PbGeSe2 (Cm) | rev-vdW-DF2 | compression modulus 27 GPa
WCo (P63/mmc), Ir substituting for Co, 1 in 18 | HSE06 | substitution energy E_sub -1.01 eV
Al4N2PAs (P3m1), neutral Li interstitial, 32-atom cell | HSE06 | DOS near E_F (about ±0.4 eV) 0.109 states/eV per atom
Ta4Mo(0001) surface (R-3m, No. 166), 4.7 Å thick film | MS0 | surface energy σ 3.29 J m⁻²
IrRuPt8Ni2Si8 (Pm, No. 6) | GGA-PBEsol | cell volume per atom 14.1 A^3/atom
YSc4AlN6 (P3m1, No. 156) | r²SCAN | cell length a 3.185 Å | lattice parameter c 15.56 Å
HfPt4In (P21/m, No. 11), neutral In_{Hf}, vs. pure elements, 24 atoms/cell | PET-OMAD-S (machine-learned potential) | defect formation energy 2.56 eV
Ba3Ti2PbO9 (P-3m1, No. 164), neutral Ba_{i}, vs. pure elements, 30 atoms/cell | AM05 (remark: doubtful: it includes the strain energy of another functional's geometry) | defect formation energy 4.26 eV
Au3InSbBi(010) surface (P21/m, No. 11), 6.1 Å thick film | r²SCAN | calculated VBM–CBM gap 0.00 eV
CaNbBi2O8 (Cmmm), (010) surface, 10.7 Å film | r²SCAN+D3(BJ) | work function 6.02 eV
Nb2CSi (P63/mmc), (11-20) surface, 6.4 Å film | rev-vdW-DF2 | DOS near E_F (about ±0.2 eV) 0.513 states/eV per atom
W5Mo4(100) surface (I4/mmm, No. 139), 14.1 Å thick film | GGA-PBEsol | DOS near E_F (about ±0.2 eV) 0.820 states/eV per atom
Sr2Pd5P2 (P4/mmm), neutral Sr vacancy (12-fold site), 36-atom cell | r²SCAN+D3(BJ)-ATM | DOS near E_F (about ±0.4 eV) 0.419 states/eV per atom
NiAl2(100) surface (Immm, No. 71), 7.8 Å thick film | r²SCAN (remark: doubtful: it includes the strain energy of another functional's geometry) | surface energy σ 1.61 J m⁻²
HfVF6 (Fm-3m, No. 225), Cl_{F}, x_Cl = 4.17% | optB88-vdW (remark: doubtful: the result may have an error that comes from the set-up or the analysis) | calculated largest gap near E_F 1.088 eV
V2GaC(11-20) surface (R3m, No. 160), 4.3 Å thick film | MACE-MPA-0 (machine-learned potential) | surface energy σ 2.62 J m⁻²
Sr2Pt2Pd2P3(100) surface (I-4m2, No. 119), 8.3 Å thick film | r²SCAN | DOS near E_F (about ±0.2 eV) 0.422 states/eV per atom
GeSiC(010) surface (Cm, No. 8), 8.3 Å thick film | optB88-vdW (remark: doubtful: the cell may not be fully relaxed) | DOS near E_F (about ±0.2 eV) 0.330 states/eV per atom
BaAu2Ga2 (P4/nmm, No. 129), Al_{Ga} (4-fold site), 1/16 substitution | MACE-MPA-0 (machine-learned potential) | substitution energy E_sub -0.05 eV
AgGa3Al (P63mc, No. 186) | r²SCAN (remark: doubtful) | DOS near E_F (about ±0.4 eV) 0.309 states/eV per atom
Cu2HgSiSTe3 (Cm, No. 8), Ga_{Hg}, 1/4 substitution | r²SCAN | calculated ε(lowest unoccupied) − ε(highest occupied) 0.000 eV
SrMg5Te2Se4 (C2, No. 5) | evGW0@r²SCAN | calculated VBM–CBM gap 2.69 eV
MnCo3Pt7Ni5 (Imm2) | optPBE-vdW | DOS near E_F (about ±0.4 eV) 1.356 states/eV per atom | spin polarization ratio near the Fermi energy -30.02 % | maximum local spin moment 3.293 Bohr magnetons
ordered Zn0.1Cd0.1Hg0.8S0.4Se0.6 (C222, No. 21) | LDA (remark: doubtful: it includes the strain energy of another functional's geometry) | ΔH_mix relative to CdHg4S2Se3 (I-4m2) and ZnHg4S2Se3 (I-4m2) -3.367 meV atom⁻¹